compound; case; theory; remark; result
low-density amorphous structure of InGaZnO4 at 5.53 grams per cubic centimetre; "Zn atom (bonded to 5 O; to 4 O without the defect; 3.19 Å from the defect) at an O vacancy holding two H (charge 0; as two H on metals; the missing O was bonded to 1 In, 1 Ga and 1 Zn; nearest metals Zn at 2.6 Å, In at 2.6 Å, Ga at 2.7 Å, Zn at 2.9 Å and Zn at 3.2 Å)"; LAK on r2SCAN geometries; "such values missed their lab check; a learned potential made the glass"; C_Q(⁶⁷Zn) 13.2 MHz
a-In-Zn-O (cation ratio In:Zn = 1:3); "Zn atom (bonded to 5 O; to 4 O without the defect; 3.83 Å from the defect) at an O vacancy holding one H (charge -1; as H on metal; the missing O was bonded to 4 Zn; nearest metals Zn at 1.3 Å, Zn at 1.7 Å, Zn at 1.7 Å, Zn at 2.8 Å and In at 3.3 Å)"; LAK on r2SCAN geometries; "such values missed their lab check; a learned potential made the glass; it may ionize in a larger cell; metals trap two of the electrons, and in HSE06 such forms are almost never as stable as charge +1; includes a lasting rearrangement of the glass"; C_Q(⁶⁷Zn) -10.9 MHz
amorphous In-Ga-Zn-O (In:Ga:Zn = 2:1:1); Zn atom (bonded to 3 O at 1.90 to 1.94 Å), quenched structure 3, no defects; r2SCAN with semicore states; "such values missed their lab check; a learned potential made the glass"; C_Q(⁶⁷Zn) 56.5 MHz
amorphous In-Ga-Zn-O (In:Ga:Zn = 3:1:2); Zn atom (bonded to 5 O at 2.00 to 2.19 Å), quenched structure 4, no defects; HSE06 on r2SCAN geometries; "such values missed their lab check; a learned potential made the glass"; C_Q(⁶⁷Zn) 13.7 MHz
amorphous In-Ga-Zn-O (In:Ga:Zn = 1:1:2); "Zn atom (bonded to 4 O; 2.97 Å from the defect) at an O vacancy (charge 0; the missing O was bonded to 2 In and 2 Zn; nearest metals Zn at 1.7 Å, In at 1.7 Å, In at 2.3 Å, Zn at 3.0 Å and Ga at 3.5 Å)"; DFT-r2SCAN; "such values missed their lab check; a learned potential made the glass; the structure isn't a minimum in HSE06"; "C_Q(⁶⁷Zn) 36.6 MHz; asymmetry parameter of the nuclear quadrupole interaction 0.18"